r²SCAN+rVV10 run on ZrTa2Te6 in C2/m finished: exfoliation energy (E_exf) = 23.4 meV/Å², exfoliation energy = 97 meV per atom, interlayer binding energy for an energetically more favourable stacking = 24.0 meV/Å², monolayer DOS at E_F = 0.64 per eV per atom, monolayer work function = 4.62 eV
r²SCAN+U+rVV10 run on MnAlCl6 in C2 finished: monolayer total magnetic moment = 4 μB per formula unit, layer thickness between outermost atomic planes = 2.79 Å, lattice strain on going from bulk to free-standing monolayer = 0.0 %, stacking period per layer in the parent crystal = 5.80 Å, nearest atom-pair distance across the interlayer gap = 3.60 Å